{"compound": "HfZr2Au3Ag3Zn3", "space_group": "Imm2", "method": "PBEsol", "D(E) averaged from about 0.4 eV below to about 0.4 eV above E_F [states/eV per atom]": 0.393, "highest Γ-point phonon frequency of the simulation cell [1/cm]": 195.8, "mixing enthalpy with respect to F-43m HfAuAgZn and F-43m ZrAuAgZn [meV per atom]": -0.453}
{"compound": "LaAuZn2Ga", "space_group": "F222", "method": "r2SCAN", "D(E) averaged from about 0.4 eV below to about 0.4 eV above E_F [states/eV per atom]": 0.573, "highest Γ-point phonon frequency of the simulation cell [1/cm]": 221.0}
{"compound": "Ti3MoRu2", "space_group": "P4/mmm", "method": "HSE06", "D(E) averaged from about 0.4 eV below to about 0.4 eV above E_F [states/eV per atom]": 0.537}
{"compound": "BaPdSi3", "space_group": "Fmm2", "method": "LDA", "D(E) averaged from about 0.4 eV below to about 0.4 eV above E_F [states/eV per atom]": 0.340}
{"compound": "D019 WIr3", "method": "LDA", "D(E) averaged from about 0.4 eV below to about 0.4 eV above E_F [states/eV per atom]": 0.565}
{"compound": "Na4Ni3Pd3", "space_group": "Cm", "method": "HSE06", "D(E) averaged from about 0.4 eV below to about 0.4 eV above E_F [states/eV per atom]": 0.231, "spin polarization ratio near the Fermi energy [%]": -11.09, "maximum local spin moment [μ_B]": 1.043}
{"compound": "SnPt2S2Te3Se", "space_group": "Cm", "method": "r2SCAN+D3(BJ)", "D(E) averaged from about 0.4 eV below to about 0.4 eV above E_F [states/eV per atom]": 0.190, "highest Γ-point phonon frequency of the simulation cell [1/cm]": 301.7, "mixing enthalpy with respect to C2/m SnPt2S2Se4 and C2/m SnPt2S2Te4 [meV per atom]": 22.51}
{"compound": "Zr3CuAu2Ga3Sn3", "space_group": "P-1", "system": "(010) plane strained biaxially by -3%, remaining dimensions unchanged", "method": "HSE06", "D(E) averaged from about 0.4 eV below to about 0.4 eV above E_F [states/eV per atom]": 0.296, "E_strained − E_unstrained [meV per atom]": 30.02, "average of the two in-plane principal stresses (tension taken as positive) [GPa]": -9.244}
{"compound": "SnPbC3Si3", "space_group": "Pm", "method": "PBEsol", "D(E) averaged from about 0.4 eV below to about 0.4 eV above E_F [states/eV per atom]": 0.265, "highest Γ-point phonon frequency of the simulation cell [1/cm]": 892.3}
{"compound": "Ni9Ga2Ge", "space_group": "P-3m1", "method": "LDA", "D(E) averaged from about 0.4 eV below to about 0.4 eV above E_F [states/eV per atom]": 1.079, "maximum local spin moment [μ_B]": 0.000}
{"compound": "Rh2Al3", "space_group": "I4/mmm", "method": "mBEEF", "D(E) averaged from about 0.4 eV below to about 0.4 eV above E_F [states/eV per atom]": 0.461}
{"compound": "Pt4Al3Sn5", "space_group": "P-43m", "method": "r2SCAN", "remark": "doubtful", "D(E) averaged from about 0.4 eV below to about 0.4 eV above E_F [states/eV per atom]": 0.242, "mixing enthalpy with respect to Fm-3m PtSn2 and Fm-3m PtAl2 [meV per atom]": -3.734}
{"compound": "HfNbVN3", "space_group": "P312", "method": "LDA", "D(E) averaged from about 0.4 eV below to about 0.4 eV above E_F [states/eV per atom]": 0.512, "spin polarization ratio near the Fermi energy [%]": -9.36, "maximum local spin moment [μ_B]": 0.751}
{"compound": "NbS2", "space_group": "R-3m", "method": "r2SCAN+D3(BJ)", "D(E) averaged from about 0.4 eV below to about 0.4 eV above E_F [states/eV per atom]": 0.512}
{"compound": "RhIn2", "space_group": "I4/mcm", "method": "PBEsol", "D(E) averaged from about 0.4 eV below to about 0.4 eV above E_F [states/eV per atom]": 0.494, "Hill shear modulus [GPa]": 40.54, "modulus of elasticity (Hill average) [GPa]": 106.5, "single-crystal elastic constant C11 [GPa]": 136.4, "single-crystal elastic constant C12 [GPa]": 98.35, "single-crystal elastic constant C13 [GPa]": 57.79}
{"compound": "Au10InSn", "space_group": "C2/m", "method": "r2SCAN+SOC", "D(E) averaged from about 0.4 eV below to about 0.4 eV above E_F [states/eV per atom]": 0.300}
{"compound": "La2AuZnAg2", "space_group": "Cm", "method": "rMS-RPBEl", "D(E) averaged from about 0.4 eV below to about 0.4 eV above E_F [states/eV per atom]": 0.711}
{"compound": "AuGeSb", "space_group": "P2_13", "method": "BLYP", "remark": "doubtful", "D(E) averaged from about 0.4 eV below to about 0.4 eV above E_F [states/eV per atom]": 0.383}
{"compound": "Ti4Cd", "space_group": "Fmmm", "method": "optPBE-vdW", "D(E) averaged from about 0.4 eV below to about 0.4 eV above E_F [states/eV per atom]": 1.202}
{"compound": "Zr3PtSe8", "space_group": "P-3m1", "system": "at 3 GPa", "method": "optB86b-vdW", "D(E) averaged from about 0.4 eV below to about 0.4 eV above E_F [states/eV per atom]": 0.200}
{"compound": "FePb", "space_group": "Cmmm", "method": "r2SCAN+rVV10", "D(E) averaged from about 0.4 eV below to about 0.4 eV above E_F [states/eV per atom]": 0.551, "spin polarization ratio near the Fermi energy [%]": -25.37, "maximum local spin moment [μ_B]": 2.875}
{"compound": "La10PN", "space_group": "P2/m", "method": "AM05", "D(E) averaged from about 0.4 eV below to about 0.4 eV above E_F [states/eV per atom]": 1.244}
{"compound": "ScInTe2", "space_group": "Cm", "method": "TM", "D(E) averaged from about 0.4 eV below to about 0.4 eV above E_F [states/eV per atom]": 0.258}
{"compound": "YScS2", "space_group": "Cm", "method": "r2SCAN", "D(E) averaged from about 0.4 eV below to about 0.4 eV above E_F [states/eV per atom]": 0.324, "highest Γ-point phonon frequency of the simulation cell [1/cm]": 343.1}